Simulation summary

* 4H-SiC, oxygen–vacancy complex (O(C)–V(Si)), 4H, charge state +1, S = 3/2, hexagonal C and quasi-cubic Si sites, approximately Cs symmetry: r2SCAN on HSE06 geometries (remark: a state with opposed spins is lower; not HSE06's ground state) combined contribution of all carbon atoms to the net spin magnetisation 2.83 electrons, combined contribution of all oxygen atoms to the net spin magnetisation 0.02 electrons, combined contribution of all silicon atoms to the net spin magnetisation 0.15 electrons